Within r²SCAN+D3(BJ), the (11-20) facet of CsRbAuCl (R3m, no. 160) (14.4 Å thick film) is found to have a calculated bandgap energy of 3.11 eV. The (100) facet of Ba2AuSe (Pmmn, no. 59) (9.1 Å thick film) was studied in LDA, where its calculated bandgap energy equals 0.00 eV. A sheet of VSnPtS6 (Cm) (1 layer) was studied in HSE06+D3(BJ), where its calculated bandgap energy equals 0.43 eV. HfZrSe2Te2 (Pm, no. 6) was studied in r²SCAN+D3(BJ), where its calculated bandgap energy equals 0.00 eV.